Simulation summary

We ran WC on trigonal Mg6Ca2SrN6 (space group P-31m) (remark: doubtful: it includes the strain energy of another functional's geometry) and found that its energy of mixing from SrMg2N2 and CaMg2N2 in the P-3m1 structure is 8.525 meV/atom.